Within HSE06 on r²SCAN+rVV10 geometries, polar orthorhombic (Pca21) Hf0.5Zr0.5O2 with Sr on 3.12% of the cation sites and compensating vacancies on 1.56% of the O sites ((001) film at -2% biaxial strain, one quasi-random Zr16Hf15SrO63 cell, uniform polarization reversal with the polar and spacer layers swapping roles) (remark: not checked against measurements) is found to have a transition-state energy for polarization switching, relative to the initial polar state of 60.3 meV per formula unit.
wurtzite-type AlN with magnesium substituted on 16.7% and zirconium on 16.7% of the cation sites ((0001) film at +2% biaxial strain, one quasi-random Al32Mg8Zr8N48 cell, lowest unconstrained path found for polarization reversal in 48 formula units) was studied in r²SCAN (remark: not checked against measurements), where its transition-state energy for polarization switching, relative to the initial polar state equals 51.2 meV per formula unit.
polar orthorhombic (Pca21) Hf0.5Zr0.5O2 with Ba on 3.12% of the cation sites and compensating vacancies on 1.56% of the O sites ((001) film at -1% biaxial strain, one quasi-random Zr16Hf15BaO63 cell, lowest unconstrained path found for polarization reversal in 32 formula units) was studied in r²SCAN+rVV10 (remark: not checked against measurements), where its transition-state energy for polarization switching, relative to the initial polar state equals 32.6 meV per formula unit.
Within r²SCAN+rVV10, Ca- and W-codoped o-ZrO2 (Pca2₁), Ca at 3.12% and W at 3.12% of the cation sublattice (stress-free, one quasi-random Zr30CaWO64 cell, uniform polarization reversal with the polar and spacer layers swapping roles) (remark: not checked against measurements) is found to have a transition-state energy for polarization switching, relative to the initial polar state of 33.5 meV per formula unit, a relative energy of the reversed state (initial state = 0, dopants not redistributed) of -0.1 meV per formula unit and a spontaneous polarization P_s (half the switched charge along c) of 52.8 μC/cm².
La-doped wurtzite ZnO with La on 8.33% of cation sites and charge-compensating vacancies on 4.17% of cation sites (stress-free, one quasi-random Zn42La4O48 cell, lowest unconstrained path found for polarization reversal in 48 formula units) was studied in PBEsol (remark: not checked against measurements), where its transition-state energy for polarization switching, relative to the initial polar state equals 54.1 meV per formula unit.
wurtzite AlN with Hf on 6.25% of the cation sites and compensating vacancies on 2.08% of the cation sites ((0001) film at -3% biaxial strain, one quasi-random Al44Hf3N48 cell, uniform polarization reversal through the layered hexagonal structure) was studied in r²SCAN (remark: not checked against measurements), where its transition-state energy for polarization switching, relative to the initial polar state equals 580.0 meV per formula unit, its relative energy of the reversed state (initial state = 0, dopants not redistributed) equals 3.6 meV per formula unit and its spontaneous polarization P_s (half the switched charge along c) equals 142.7 μC/cm².
polar orthorhombic (Pca21) Hf0.25Zr0.75O2 with Al on 6.25% of the cation sites and compensating vacancies on 1.56% of the O sites (stress-free, one quasi-random Zr23Hf7Al2O63 cell, lowest unconstrained path found for polarization reversal in 32 formula units) was studied in PBEsol (remark: not checked against measurements), where its transition-state energy for polarization switching, relative to the initial polar state equals 27.7 meV per formula unit.
Within LDA, wurtzite-type AlN with magnesium substituted on 16.7% and hafnium on 16.7% of the cation sites ((0001) film at -2% biaxial strain, one quasi-random Al32Mg8Hf8N48 cell, lowest unconstrained path found for polarization reversal in 48 formula units) (remark: not checked against measurements) is found to have a transition-state energy for polarization switching, relative to the initial polar state of 70.8 meV per formula unit.
Within LDA, polar orthorhombic (Pca21) ZrO2 with Tm on 6.25% of the cation sites and compensating vacancies on 1.56% of the O sites (stress-free, one quasi-random Zr30Tm2O63 cell, uniform polarization reversal with the polar and spacer layers swapping roles) (remark: not checked against measurements) is found to have a transition-state energy for polarization switching, relative to the initial polar state of 29.8 meV per formula unit, a relative energy of the reversed state (initial state = 0, dopants not redistributed) of 16.1 meV per formula unit and a spontaneous polarization P_s (half the switched charge along c) of 50.4 μC/cm².
Within r²SCAN, wurtzite ZnO with Mn on 4.17% of the cation sites (stress-free, one quasi-random Zn46Mn2O48 cell, uniform polarization reversal through the layered hexagonal structure) (remark: not checked against measurements; a structure has almost no gap, so the k-mesh may be too coarse) is found to have a transition-state energy for polarization switching, relative to the initial polar state of 114.8 meV per formula unit and a relative energy of the reversed state (initial state = 0, dopants not redistributed) of 0.0 meV per formula unit.
Within HSE06 on r²SCAN+rVV10 geometries, Ba- and Mo-codoped o-ZrO2 (Pca2₁), Ba at 3.12% and Mo at 3.12% of the cation sublattice (stress-free, one quasi-random Zr30BaMoO64 cell, uniform polarization reversal with the polar and spacer layers swapping roles) (remark: not checked against measurements) is found to have a transition-state energy for polarization switching, relative to the initial polar state of 22.2 meV per formula unit.
Within LDA, wurtzite-type AlN with indium substituted on 12.5% and lanthanum on 12.5% of the cation sites (stress-free, one quasi-random Al36In6La6N48 cell, lowest unconstrained path found for polarization reversal in 48 formula units) (remark: not checked against measurements) is found to have a transition-state energy for polarization switching, relative to the initial polar state of 54.9 meV per formula unit.
wurtzite-type ZnO with lithium substituted on 8.33% and scandium on 8.33% of the cation sites (stress-free, one quasi-random Zn40Li4Sc4O48 cell, lowest unconstrained path found for polarization reversal in 48 formula units) was studied in r²SCAN+rVV10 (remark: not checked against measurements), where its transition-state energy for polarization switching, relative to the initial polar state equals 44.9 meV per formula unit.
wurtzite-type AlN with lithium substituted on 16.7% and phosphorus on 16.7% of the cation sites (stress-free, one quasi-random Al32Li8P8N48 cell, uniform polarization reversal through the layered hexagonal structure) was studied in r²SCAN+rVV10 (remark: not checked against measurements), where its transition-state energy for polarization switching, relative to the initial polar state equals 213.2 meV per formula unit, its relative energy of the reversed state (initial state = 0, dopants not redistributed) equals 4.1 meV per formula unit and its spontaneous polarization P_s (half the switched charge along c) equals 137.5 μC/cm².
wurtzite AlN with Zn on 8.33% of the cation sites and Hf on 8.33% of the cation sites ((0001) film at +1% biaxial strain, one quasi-random Al40Zn4Hf4N48 cell, uniform polarization reversal through the layered hexagonal structure) was studied in PBEsol (remark: not checked against measurements), where its transition-state energy for polarization switching, relative to the initial polar state equals 258.1 meV per formula unit, its relative energy of the reversed state (initial state = 0, dopants not redistributed) equals 0.4 meV per formula unit and its spontaneous polarization P_s (half the switched charge along c) equals 119.1 μC/cm².
polar orthorhombic (Pca21) ZrO2 with N on 3.12% of the anion sites and compensating vacancies on 1.56% of the O sites ((001) film at -2% biaxial strain, Zr32O61N2 cell, lowest unconstrained path found for polarization reversal in 32 formula units) was studied in LDA (remark: not checked against measurements), where its transition-state energy for polarization switching, relative to the initial polar state equals 22.1 meV per formula unit.